Within r2SCAN, Na2InYI6 [R3, No. 146] is found to have a formation energy of -1.5 eV/atom.
Within PBEsol, Ba2AlNbO6 [Fm-3m, No. 225] is found to have a formation energy of -3.1 eV/atom.
Ba2BO3Br [P-3m1, No. 164] was studied in MACE-MPA-0 (machine-learned potential), where its formation energy equals -2.9 eV/atom.
Within SG4, In3Ga2As5 [R3m] (remark: doubtful: it includes the strain energy of another functional's geometry) is found to have a formation energy of -0.2 eV/atom.
Ga2Al2BP5 [R3m, No. 160] was studied in r2SCAN, where its formation energy equals -0.4 eV/atom.
Within PBEsol, BeOsSi [I4mm] is found to have a formation energy of -0.5 eV/atom.
CSbO3 [R-3m, No. 166] was studied in r2SCAN+D3(BJ), where its formation energy equals -1.2 eV/atom.
Within PBEsol, CsIrTe2 [R-3m, No. 166] is found to have a formation energy of -0.5 eV/atom.
Ba2AgAs [Fm-3m, No. 225] was studied in HSE06 (remark: doubtful: it includes the strain energy of another functional's geometry), where its formation energy equals -0.8 eV/atom.
Ra2YBiO6 [C2/m, No. 12] was studied in r2SCAN, where its formation energy equals -2.6 eV/atom.
Sc2PdCu2 [I4/mmm, No. 139] was studied in PBEsol, where its formation energy equals -0.5 eV/atom.
ordered Ga0.2In0.8As0.6P0.4 [R3m, No. 160] was studied in PET-MAD-S 1.6 (machine-learned potential), where its formation energy equals -0.4 eV/atom.
Within r2SCAN, TaSi7C2Ge6 [Imm2] is found to have a formation energy of 0.5 eV/atom.
InSb2O4Br [P4/mmm, No. 123] was studied in PBEsol, where its formation energy equals -1.4 eV/atom.
Within LDA, Ta3Co3Rh2 [Amm2, No. 38] (remark: doubtful: it includes the strain energy of another functional's geometry) is found to have a formation energy of -0.3 eV/atom.
Within r2SCAN+D4+SOC, Cu2AlGaCl8 [C2] (remark: doubtful: it relaxed to a cell whose proportions differ from the given one's by over 8%) is found to have a formation energy of -1.3 eV/atom.